1. VTiO$_4$, (010) film, ~8 Å thick ({100} of the parent tetragonal lattice), outermost O replaced by Se: DFT-r2SCAN largest on-site spin moment 0.824 μ_B
2. PtPdMnO$_6$ (P312): DFT (LDA) largest on-site spin moment 2.557 μ_B